Calculated properties

Ti3Ta2C4 (C2/m) / r2SCAN / mean atomic volume: 12 A^3/atom
terbium disulfide (P4/nmm) / r2SCAN+rVV10 (remark: 4f moments left out) / magnetic moment per atom: 0.0 μB per atom